DFT results

Formula; Space group; Case; Functional; Result
BAs0.524P0.476O4; #82; chemically disordered alloy; r²SCAN; "mean nearest-neighbour P–O distance 1.53 angstrom; mean nearest-neighbour As–O distance 1.68 angstrom"
Hf0.024Ge0.976O2; #136; chemically disordered alloy; r²SCAN; "mean nearest-neighbour Ge–O distance 1.89 angstrom; mean nearest-neighbour Hf–O distance 2.03 angstrom"